{"compound": "BiInAuNi3", "space_group": "P3m1", "method": "MS-PBEl", "density of states within about 0.2 eV of the Fermi level [states/eV per atom]": 0.455}
{"compound": "CrTi2ZrN4", "space_group": "R3m", "method": "PBEsol", "lowest optical phonon at the zone centre (negative if imaginary) [cm⁻¹]": 144.2}